Computed values

Q: What does DFT (r2SCAN) give for Y₇Zn₂H₁₀ (#139)?
A: The enthalpy of formation is -0.7 eV per atom.

Task: estimate the DFT (r2SCAN) result for SrV₂O₄Se₂ (#2).
Answer: enthalpy of formation -2.2 eV per atom

Task: estimate the DFT (r2SCAN) result for Ba₄Ga₁₀Sb₄O₁₇ (#1) (non-spin-polarized).
Answer: enthalpy of formation -2.0 eV per atom

Q: What does DFT (r2SCAN) give for TaFeB (#62)?
A: The enthalpy of formation is -0.6 eV per atom.

Task: estimate the DFT (r2SCAN) result for TmCrGe (Cmcm).
Answer: enthalpy of formation -0.6 eV per atom

Q: What does r2SCAN+rVV10 give for LaCo₂As₃ (#15)?
A: The enthalpy of formation is -0.7 eV per atom.

Q: What does DFT (r2SCAN) give for Cu₈Mg₃O₁₆ (#81)?
A: The enthalpy of formation is -1.0 eV per atom.

Task: estimate the DFT (r2SCAN) result for BaV₃Au (#129).
Answer: enthalpy of formation -0.3 eV per atom

Q: What does r2SCAN+U give for LiVF₃ (#161)?
A: The enthalpy of formation is -3.0 eV per atom.

Q: What does DFT (r2SCAN) give for Ba₅LaRu₂Nb₈O₃₀ (#83)?
A: The enthalpy of formation is -2.9 eV per atom.

Q: What does DFT (r2SCAN) give for MgPd₃Au (#15)?
A: The enthalpy of formation is -0.4 eV per atom.

Task: estimate the r2SCAN+U result for Ru2VO5 (Cc).
Answer: enthalpy of formation -1.6 eV per atom

Task: estimate the r2SCAN+U result for SrMn₃O₄ (#4).
Answer: enthalpy of formation -2.2 eV per atom

Q: What does DFT (PBEsol) give for MoTc2B2 (C2/m)?
A: The enthalpy of formation is -0.4 eV per atom.

Q: What does r2SCAN+rVV10 give for YAgTa₂Te₆ (#2)?
A: The enthalpy of formation is -0.6 eV per atom.

Q: What does DFT (r2SCAN) give for zinc zirconate (ZnZrO₃) (#161)?
A: The enthalpy of formation is -2.8 eV per atom.

Task: estimate the DFT (r2SCAN) result for VMo₂N₄ (#18).
Answer: enthalpy of formation -0.8 eV per atom

Task: estimate the DFT (r2SCAN) result for ZnGeP2 (P-4m2).
Answer: enthalpy of formation -0.3 eV per atom
As measured, ZnGeP2 (I-42d) has a formation enthalpy of -96.7 kJ/mol.

Q: What does r2SCAN+rVV10 give for VSnAs₂ (#143)?
A: The enthalpy of formation is -0.3 eV per atom.

Task: estimate the DFT (r2SCAN) result for BaPd₃Si₅ (#59).
Answer: enthalpy of formation -0.4 eV per atom

Task: estimate the r2SCAN+U result for CoO (C2/m).
Answer: enthalpy of formation -1.2 eV per atom
Experiment gives CoO (cubic, Fm-3m) a formation enthalpy of -237.9 kJ/mol (298.15 K).

Q: What does DFT (r2SCAN) give for Ta3SiBi2 (Cm)?
A: The enthalpy of formation is -0.2 eV per atom.

Q: What does DFT (r2SCAN) give for Mn5Fe2S8 (I4/mmm)?
A: The enthalpy of formation is -0.8 eV per atom.

Q: What does r2SCAN+U+rVV10 give for CsFeI3 (C2/c)?
A: The enthalpy of formation is -1.0 eV per atom.